Simulation summary

wurtzite aluminum nitride, Sc_Al–N_i, charge 0, spin 1/2, about Cs symmetry, nucleus: Al with 4 N at 1.81 to 1.87 Å, 1.81 Å from the atom with the most spin, mean of 2 alike by DD-PBE0 on HSE06 geometries (remark: the isotropic part lacks core polarization) → ²⁷Al isotropic hyperfine coupling constant 41.2 MHz, ²⁷Al anisotropic hyperfine constant b (A∥ = a + 2b) 6.21 MHz